AgSn2As3 (Cc), holes; HSE06+SOC; highest power factor over relaxation time (with a coefficient of at least 100 microvolt per K, 600 K) 14 ×10¹⁰ W/(m K² s)
tetragonal CdMgS4Zn2 (I-42m, No. 121), positive charge carriers (holes); HSE06+SOC; highest power factor over relaxation time (with a coefficient of at least 100 microvolt per K, 300 K) 18 ×10¹⁰ W/(m K² s)